DFT results

Task: estimate the r2SCAN+SOC result for V_Si× in Ag2 Cd1 Se1 Si1 Te3 (space group Cm) (32-atom cell, from the pure elements) (remark: doubtful: it includes the strain energy of another functional's geometry).
Answer: formation energy E_f 2.46 eV

Q: What does N12 give for V_Zn× in Mn1 O6 Ti2 Zn1 (space group R3) (40-atom cell, from the pure elements) (remark: doubtful: it includes the strain energy of another functional's geometry)?
A: The formation energy E_f is 1.71 eV.

Q: What does HSE give for Znᵢ× in P2 Sr1 Zn2 (space group P-3m1) (30-atom cell, from the pure elements) (remark: doubtful: it includes the strain energy of another functional's geometry)?
A: The formation energy E_f is 2.78 eV.

Task: estimate the vdW-DF2 result for a neutral Zn vacancy in Zn2Ga3Al6 (space group R-3m) (44-atom cell, from the pure elements) (remark: doubtful: it includes the strain energy of another functional's geometry).
Answer: formation energy E_f -0.44 eV

Q: What does GGA-PBEsol give for V_La× (11-fold site) in Co1 Ge2 La2 (space group C2/m) (30-atom cell, from the pure elements)?
A: The formation energy E_f is 4.25 eV.

Q: What does r2SCAN+SOC give for V_Pb× (site 3 of 4) in Pb7 S1 Te6 (space group C2/m) (42-atom cell, from the pure elements) (remark: doubtful: it includes the strain energy of another functional's geometry)?
A: The formation energy E_f is 1.79 eV.

Q: What does r²SCAN give for a neutral W-on-Te antisite (site 1 of 3) in W2SeTe3 (space group P-3m1) (48-atom cell, from the pure elements) (remark: doubtful: it includes the strain energy of another functional's geometry)?
A: The formation energy E_f is 4.68 eV.

Task: estimate the GGA-PBEsol result for V_Sb× (site 1 of 3) in Al4 P1 Sb3 (space group R3m) (32-atom cell, from the pure elements).
Answer: formation energy E_f 3.17 eV

Task: estimate the GGA-PBEsol result for a neutral Mg vacancy in MgY2ScC (space group P4/mmm) (40-atom cell, from the pure elements).
Answer: formation energy E_f 1.56 eV

Q: What does rev-vdW-DF2 give for Te_Se× (site 4 of 4) in Pt3 S1 Se4 Te1 (space group P3m1) (36-atom cell, from the pure elements) (remark: doubtful: it includes the strain energy of another functional's geometry)?
A: The formation energy E_f is 0.24 eV.

Q: What does r²SCAN give for V_Ca× in Au3 Ca2 Sn1 Zn4 (space group P-4m2) (30-atom cell, from the pure elements)?
A: The formation energy E_f is 3.04 eV.

Q: What does GGA-PBEsol give for V_Cd× in Cd1 Cs1 Hg1 Rb1 Sb2 (space group P3m1) (24-atom cell, from the pure elements) (remark: doubtful)?
A: The formation energy E_f is 1.47 eV.

Q: What does DFT-LDA give for V_Cu× in Cu1 Ge2 P3 (space group Imm2) (30-atom cell, from the pure elements) (remark: doubtful: it includes the strain energy of another functional's geometry)?
A: The formation energy E_f is 1.44 eV.

Task: estimate the rev-vdW-DF2 result for V_La× in Ag1 La3 Pd2 (space group R-3c) (24-atom cell, from the pure elements) (remark: doubtful: it includes the strain energy of another functional's geometry).
Answer: formation energy E_f 2.52 eV

Q: What does r²SCAN give for V_Sb× (site 3 of 5) in As1 In6 Sb5 (space group C2) (36-atom cell, from the pure elements)?
A: The formation energy E_f is 2.49 eV.

Task: estimate the HSE result for V_Ge× in Ag3 Ge1 Mg4 (space group R-3m) (32-atom cell, from the pure elements) (remark: doubtful: it includes the strain energy of another functional's geometry).
Answer: formation energy E_f 0.55 eV

Task: estimate the r²SCAN result for Cr_As× in As2 Cr1 (space group Pnn2) (36-atom cell, As-rich) (remark: doubtful: it includes the strain energy of another functional's geometry).
Answer: formation energy E_f 4.06 eV

Q: What does r²SCAN give for Fe_Al× in Al1 Fe1 Li2 O4 (space group Pmn2₁) (32-atom cell, from the pure elements) (remark: doubtful: it includes the strain energy of another functional's geometry)?
A: The formation energy E_f is 4.67 eV.

Q: What does PET-OMAD-S (machine-learned potential) give for Ag_Ga× (next to 6 Ag and 6 Ga) in Ag6 Ga5 Zn1 (space group C2/m) (36-atom cell, from the pure elements) (remark: doubtful: it relaxed to a cell whose proportions differ from the given one's by over 8%)?
A: The formation energy E_f is -0.06 eV.

Task: estimate the GGA-PBEsol result for Hgᵢ× in Hg8 S1 Te7 (space group Fmm2) (32-atom cell, from the pure elements).
Answer: formation energy E_f 1.38 eV

Task: estimate the GGA-PBEsol result for a neutral Ga vacancy (site 2 of 2) in AlGaN2 (space group P3m1) (32-atom cell, from the pure elements) (remark: doubtful).
Answer: formation energy E_f 7.43 eV

Task: estimate the r²SCAN result for V_O× in Hf6 O1 (space group R-3) (28-atom cell, O-rich) (remark: doubtful).
Answer: formation energy E_f 6.19 eV

Task: estimate the GGA-PBEsol result for a neutral vanadium self-interstitial in Bi2 Hf3 V1 Zr3 (space group P31m) (27-atom cell, from the pure elements).
Answer: formation energy E_f 2.58 eV

Task: estimate the rev-vdW-DF2 result for V_S× (site 1 of 3) in Ba3 Nb2 S7 (space group I4/mmm) (24-atom cell, from the pure elements) (remark: doubtful: it includes the strain energy of another functional's geometry).
Answer: formation energy E_f 3.00 eV